| crystal | space group | system | theory | result |
|---|---|---|---|---|
| KCu2AuF8 | C2/m | bands: r2scan | constrained RPA (on r2SCAN's bands without spin) | repulsion U in the frontier d bands by constrained RPA 3.5 eV; ratio U/W of the frontier d bands by constrained RPA 2.42; ratio of the cost of moving an electron between two ions to its orbitals' spread by hopping 2.29 |
| CuGaI4 | I-4 | - | r2SCAN+rVV10 | magnetic moment 0.0 μB per atom |